According to ωB97X-D3(BJ), the prereaction complex for the ligand exchange In(C2H5)(CH3)2(g) + Zn(C2H5)2(g) → In(C2H5)2(CH3)(g) + Zn(C2H5)(CH3)(g) (spin singlet) has a Zn-C distance (bond that the reaction forms) of 3.02 Å and a Zn-C Mayer bond order (bond that the reaction forms) of 0.06. At the r²SCAN level, the nitrogen-nitrogen pair (NO–NO) in rhombohedral perovskite lanthanum aluminium oxide (charge 0, C1 symmetry, atom: the other of the defect's two N, with 1 N, 1 Al and 2 La as neighbours) shows a single-atom (Einstein) wavenumber (stiffest axis, with all other atoms held) of 655 cm-1, a single-atom (Einstein) wavenumber (middle axis, with all other atoms held) of 512 cm-1 and a single-atom (Einstein) wavenumber (softest axis, with all other atoms held) of 406 cm-1. According to harmonic transition-state theory on RPBE//rev-vdW-DF2, the reaction Ru(CH2CHCHCH2)(PhEt)* → Ru(CH2CHCHCH)(PhEt)* + H* on Ru(0001) precovered with 7.5 NH per nm² (1.59 nm² cell, PhEt: ethylbenzene) (remark: an adsorbate's ring lies on the surface, and has nearly left its metal; the layer has a lower arrangement that the search missed; the barrier may be far too high, as the path may not begin at the reactant's lowest pose; may be too fast, as any rise to the separated fragments isn't counted; the reactant is unbound in this method, so this means little) has a log10 of the forward rate constant in s⁻¹ (200 °C) of 4.5, a log10 of the forward rate constant in s⁻¹ (300 °C) of 6.1 and a log10 of the forward rate constant in s⁻¹ (400 °C) of 7.3. According to B3LYP-D4/C-PCM, the first transition state in the aqueous oxidation of the Si-H bond of Si(OH)-H on an edge of a ten-atom cage cut from silicon and capped with H, as on a (100) face (a cluster model of silicon) by H2O2 with HCl (3 further explicit waters, etchant at 1 mol/L, its parts already together, multistep oxidation; at this point: Si-O forms and H transfer) has a Si-H distance (bond to the leaving group) of 1.468 Å, a magnitude of the imaginary frequency of 504 cm-1, a Si-O distance (forming bond) of 2.504 Å and an angle between the forming bond and the bond to the leaving group of 73 degrees. At the ωB97X-D3(BJ) level, the product complex for the gas-phase ligand-exchange reaction TiF4 + SnCl4 → TiClF3 + SnCl3F (spin singlet) shows an entropy at 298 K and 1 bar relative to the separated reactants of -139.0 J/(mol K), a F-Sn distance (additional bond between the two reactants) of 2.35 Å, a F-Sn Mayer bond order (additional bond between the two reactants) of 0.22 and a total Hirshfeld charge on the first reactant's atoms of -0.14 e. According to HSE, monoclinic ZrO2 (P21/c) alloyed with Y and V at 6.25% and 6.25% of the metal sites, respectively (unstressed, disorder represented by a single Zr28Y2V2O64 quasirandom cell) has a mean static permittivity (at fixed strain) of 21.2, a lowest principal static permittivity (at fixed strain) of 16.5, a middle principal static permittivity (at fixed strain) of 22.0 and a highest principal static permittivity (at fixed strain) of 25.0. According to ωB97M-V/C-PCM//B3LYP-D4, Si–O bond cleavage by HF in the low-k organosilicate cluster model Si(CH3)(OH)2-OSiH3 in aqueous solution (extra explicit waters: 6, etchant: 1 M, mechanism: associative) (remark: this method missed its lab check) has a Gibbs energy barrier at 25 °C (largest rise from the reactants or any minimum reached first) of 68.0 kJ/mol and a log10 of the Eyring rate per bond in s⁻¹ (25 °C, 1 mol/L of etchant) of 0.9. According to r²SCAN, Ge substituting for Rh at the Σ3 (112)[1-10] symmetric tilt grain boundary in CsCl-type RhAl (substituting for Rh 1.4 Å from the boundary plane, one solute atom per 0.87 nm²) (remark: not checked against measurements) has a segregation energy from a substitutional site in bulk RhAl (negative if bound) of -1.30 eV. At the r2SCAN+rVV10 level, the band of the antisymmetric Hf-O stretch of O bonded to four Hf (one mode per cell) at the reacting site after the step HfCl3* → HfCl2* + Cl* (earlier: HfCl4 dissociates at its bond to Cl) on bare (-111) surface of monoclinic HfO2 (lateral cell size 1.3 nm²) (remark: such values missed their lab check in r2SCAN+rVV10; the product may have lower forms; less sure, as it couples to atoms that were held) shows a harmonic wavenumber of 563 cm-1. According to PW6B95-D3(BJ)//ωB97X-D3(BJ), the product complex of the gas-phase ligand exchange MoH(O)2Cl + SiH4 → MoH2(O)2 + SiH3Cl (singlet) (remark: not checked against measurements) has an enthalpy at 298 K relative to the separated reactants of 30.8 kJ/mol. According to r2SCAN molecular dynamics, one impact of a neutral 25 eV H atom on bare MgO(100) (incident along the normal, on a line that passes 1.09 Å from O at the top and 1.11 Å from Mg at the top, slab at 0 K, depths below the host's highest atom, negative above it) (remark: one trajectory, not a mean) has a kinetic energy of the projectile (at 34.1 fs) of 20.25 eV. According to RPBE on r2SCAN+rVV10 geometries, a shorted FeCAP made of (001)-oriented Pca21 HfO2 and (111)-oriented, titanium-terminated TiN electrodes (8 cation planes thick, rock-salt TiN strained to fit the film, abrupt single-domain model, polarization counted from cubic fluorite, with 1/2 O removed and 1/2 N added for each outermost cation at its top interface, at the top electrode) (remark: the same calculation in r2SCAN+rVV10 missed its lab check; a band edge is near the Fermi level in r2SCAN+rVV10, so carriers may spill into the film; electrons in the film probably pin an interface's barrier; includes any change in the interface's bonding) has a change in the electron barrier on polarization switching (pointing away from the electrode minus toward it) of 1.19 eV. At the PBEsol on r2SCAN geometries level, one impact of a neutral 15 eV Ar atom on bare GaN(10-10) (incident along the normal, on a line that passes 1.79 Å from N at the top and 1.80 Å from Ga 0.3 Å below the top, slab at 0 K, at the moment of the greatest force on the projectile) (remark: not checked against measurements; one trajectory, not a mean) shows a potential energy (relative to the slab at rest and the projectile far away) of 9.40 eV. At the HSE level, sulfur in an interstitial position (S(i)) in α-quartz germanium(IV) oxide (P3121) (lowest-energy state along the hop path) (remark: a rival form or path lies close; not checked against measurements) shows a relaxation volume (charge 0) of 29.6 Å³. According to HISS, a missing As atom near the Al2O3/GaAs(001) interface, As-terminated on the GaAs side (at a depth of 0.7 Å in GaAs, measured from interface 1 between its upper As-terminated (001) face and Al2O3) (remark: one site in one model; the defect moves or rebonds away from this site; includes a wider rearrangement of the stack; the same calculation in HSE06 missed its lab check) has a transition level above valence band of GaAs (+1/0) of 0.19 eV. According to ωB97M-V//ωB97X-D3(BJ), the protonolysis reaction SiHCl2OCH3(g) + CH3OH(g) → SiCl2(OCH3)2(g) + H2(g) (remark: this method missed its lab check on activation energies) has an activation enthalpy at 298 K (from separated reactants, singlet path) of 112.7 kJ/mol.